- boron phosphate (100) with a molybdenum phosphide (10-10) overlayer, lattice match 2: r2SCAN+rVV10 shortest distance across the interface 2.91 Å, dipole potential step across the interface 0.0808 eV
- gallium arsenide (110) with a Co2MnGe(110) overlayer: r2SCAN+rVV10 shortest distance across the interface 2.30 Å, dipole potential step across the interface 0.570 eV